DFT results

crystal; system; theory; remark; result
β-Si3N4(0001) slab capped with 6.0 NH2/nm² and 6.0 NH/nm²; etch step (*N)2(*NH)Si(CF3) + HF(g) → (*N)2SiF(CF3) + *NH2 (HF breaking the Si-N back bond (to *NH)), 1.50 nm² surface cell; r²SCAN+rVV10; the path runs on past a lower adduct; outward dipole moment of the cell with the products adsorbed, relative to the unreacted surface -0.12 e Å
otherwise clean AlN(10-10); "reaction NH3(g) + Cl* → NH2* + HCl(g) (exchange with a surface group; the molecule's H atom bonds to the surface group's Cl atom, and the rest of the molecule stays on the surface) at a surface Al atom, adsorbate on an adjacent N: H, cell area: 1.23 nm²"; r²SCAN+rVV10; -; "Δμz per cell at the TS relative to the surface before reaction (z along the outward normal) 0.51 e Å; change in slab dipole per cell along the outward normal from before to after the step, once any volatile product has left 0.36 e Å"
silicon (100) surface in the 2×1 reconstruction with one hydrogen atom at each end of every dimer; etch step (*Si)2(*SiH)Si• + CF4(g) → (*Si)2(*SiH)SiF + CF3(g) (the dangling bond taking F from CF4), 1.18 nm² surface cell; r²SCAN+rVV10; -; "transition-state shift in the cell's outward dipole moment, referenced to the surface before the step 0.15 e Å; Hirshfeld charge at the saddle point on the Si atom taking part in the reaction 0.08 e; Hirshfeld charge at the saddle point on the C atom taking part in the reaction 0.33 e; Hirshfeld charge at the saddle point on the F atom taking part in the reaction -0.17 e; dipole moment change Δμz per cell (z pointing out of the surface, after minus before the step, any volatile product removed) -0.12 e Å"
amorphous SiO2 with 4.1 OH per nm²; reaction O-H* + Zr(NMe2)4 → O-Zr(NMe2)3* + HNMe2 (first ligand exchange), 1.45 nm² cell; r²SCAN+rVV10; "one patch of a glass that a learned potential made; other bonds change too; the saddle covers only a later part of the step"; Δμz per cell at the TS relative to the surface before reaction (z along the outward normal) 0.59 e Å
otherwise clean Si(001)-2×1 with a top layer of Ge; "reaction AsH* → As* + H* (decomposition of an adsorbed fragment; the group's H moves to a surface Ge atom that is two bonds from its site) bridging the two atoms of one dimer (Ge and Ge), 2.36 nm² supercell"; r²SCAN+rVV10; -; Δμz per cell at the TS relative to the surface before reaction (z along the outward normal) -0.07 e Å
clean (101) surface of TiO2 (anatase, I4_1/amd); "etch step *OH + *OH → *O + H2O(g) (H2O forming from OH and a neighbouring OH; once the site has reacted with 2 HBr), 1.16 nm² surface cell"; r²SCAN+rVV10; -; "transition-state shift in the cell's outward dipole moment, referenced to the surface before the step -0.04 e Å; vacuum-aligned highest occupied level of the product slab, free of gaseous products -7.30 eV; vacuum-aligned lowest unoccupied level of the product slab, free of gaseous products -5.44 eV; dipole moment change Δμz per cell (z pointing out of the surface, after minus before the step, any volatile product removed) 0.07 e Å"
H-terminated Ge(111) (one H per surface Ge atom); etch step (*Ge)GeH3 + HCl(g) → *GeH + GeH3Cl(g) (HCl breaking the last Ge-Ge back bond), 1.25 nm² surface cell; r²SCAN+rVV10; -; "transition-state shift in the cell's outward dipole moment, referenced to the surface before the step -0.40 e Å; Hirshfeld charge at the saddle point on the Cl atom taking part in the reaction -0.34 e; Hirshfeld charge at the saddle point on the H atom taking part in the reaction -0.04 e; dipole moment change Δμz per cell (z pointing out of the surface, after minus before the step, any volatile product removed) -0.01 e Å"
bixbyite-type In2O3(111), hydroxylated, with a bridging OH density of 3.4 nm⁻²; reaction O-H* + ZrCl4 → O-ZrCl3* + HCl (first ligand exchange), 1.78 nm² supercell; r²SCAN+rVV10; -; change in slab dipole per cell along the outward normal from before to after the step, once any volatile product has left -0.87 e Å
clean InAs(110) surface; "etch step *AsH + HF(g) → F (on 1 In) + *AsH-H (HF splitting its H-F bond; once the site has reacted with 1 HF), 1.57 nm² surface cell"; r²SCAN+rVV10; the product is barely a minimum; outward dipole moment of the cell with the products adsorbed, relative to the unreacted surface -0.03 e Å
clean In0.5Ga0.5As(110) surface; "etch step (*As)(*Br)GaBr2 → the surface without it + GaBr3(g) (GaBr3 leaving; once the site has reacted with 3 Br2), 1.46 nm² surface cell"; r²SCAN+rVV10; the alloy is an ordered stand-in; dipole moment change Δμz per cell (z pointing out of the surface, after minus before the step, any volatile product removed) 0.36 e Å
adsorbate-free AlAs(001)-c(4×4)β; reaction Si2H6(g) → SiH3* + SiH3* (dissociative adsorption) at the two atoms of one dimer (bare As and bare As), dimer in the middle of its block, 1.28 nm² surface cell; r²SCAN+rVV10; other bonds change too; Δμz (outward), adsorbed-product state minus pre-step surface 0.39 e Å
otherwise clean GaP(110); "reaction AsH3(g) + Cl* → AsH2* + HCl(g) (exchange with a surface group; the molecule's H atom bonds to the surface group's Cl atom, and the rest of the molecule stays on the surface) at a surface Ga atom, adsorbate on an adjacent P: H, cell area: 1.25 nm²"; r²SCAN+rVV10; -; "Δμz per cell at the TS relative to the surface before reaction (z along the outward normal) 0.28 e Å; change in slab dipole per cell along the outward normal from before to after the step, once any volatile product has left 0.12 e Å"